Calculated properties

Ag3BiSe4 (P-43m) by rSCAN -> calculated band gap 0.0 eV
Ge6SSe2Te3 (C2/m, No. 12), at 1 GPa by GGA-PBEsol (remark: doubtful: the gap is so narrow that the bands may be crossed or inverted) -> calculated band gap 0.0 eV
Y4CoIrPd (P2/m) by vdW-DF-cx -> calculated band gap 0.0 eV
MgNi2Ga (P4/mmm, No. 123) by HSE -> calculated band gap 0.0 eV
NbIr4Al (F-43m, No. 216) by HSE -> calculated band gap 0.0 eV
Ag6Si2O7 (P2/c, No. 13), -1.5% uniaxial strain along [010] by r²SCAN -> calculated band gap 0.5 eV
GaAlPAs (P3m1), +1.5% biaxial strain in the (0001) plane by GW (G0W0 from PBE) -> calculated band gap 1.5 eV
FeCo2Ni9 (P4/mmm, No. 123), at 8 GPa by optPBE-vdW -> calculated band gap 0.0 eV
BaSrYVO6 (I-4, No. 82), on the lattice of BaSrYTaO6 by DD-PBE0 -> calculated band gap 2.8 eV
Zr2MnSi2 (C2/m, No. 12) by r²SCAN -> calculated band gap 0.0 eV
Sn3Ge2 (Cm, No. 8) by HSE -> calculated band gap 0.0 eV
FeCoSn4 (I422) by WC -> calculated band gap 0.0 eV
Bi2O2Se (I4/mmm, No. 139), -0.75% uniaxial strain along [100] by HSE -> calculated band gap 1.1 eV
AuPbSeF (P4/nmm, No. 129), on the lattice of AgPbSeF by GGA-PBEsol -> calculated band gap 0.5 eV
WRu3 (Imm2, No. 44) by r²SCAN -> calculated band gap 0.0 eV
AgSO3 (P21/m, No. 11) by EV93 -> calculated band gap 1.3 eV